Formula & Case & Theory & Nearest surface Ir distance from adsorbate N [Å] \\
\hline
incoming N atom adsorbed on Ir(111) with 5.8 NH per nm² already on the surface & periodic surface cell of 1.03 square nanometres & rev-vdW-DF2 & 1.95 \\